Simulation summary

Cl/Si(100)-(2×1) (1 Cl per dimer atom, then Cl → F at 6.8 nm⁻²), recoil ejection of F from the surface, 1.18 nm² slab at 0 K, outermost F with 1 bond to substrate Si, launched at 6.915 eV along the outward normal, single run; r2SCAN molecular dynamics; magnetic moment within the F's atomic spheres (at 6.73 fs) 0.00 μB; magnetic moment within the F's atomic spheres (at 14.89 fs) 0.00 μB; magnetic moment within the F's atomic spheres (at 25.4 fs) 0.36 μB; magnetic moment within the F's atomic spheres (at 36.56 fs) 0.52 μB; magnetic moment within the F's atomic spheres (at 53.1 fs) 0.58 μB; magnetic moment within the F's atomic spheres (at 72.29 fs) 0.61 μB